With HSE, we obtain for a monoclinic Ca$_3$YZr$_2$N$_6$(0 1 0) slab (C2/m, no. 12) (5.0 Å film) a density of states within about 0.2 eV of the Fermi level of 0.330 states/eV per atom.